Simulation summary

r2SCAN meta-GGA predicts that N substituting for S (N$_{\mathrm{S}}$) in zinc-blende ZnS (F$\bar{4}$3m, #216) (charge -1) (remark: such values missed their lab check, which had only other elements) has a Zn 2p binding-energy shift from the defect-free crystal in the initial-state approximation (average of 4 atoms 2.0 Å from the defect center) of -0.94 eV and a S 2p binding-energy shift from the defect-free crystal in the initial-state approximation (average of 11 atoms 3.7 Å from the defect center) of -0.46 eV.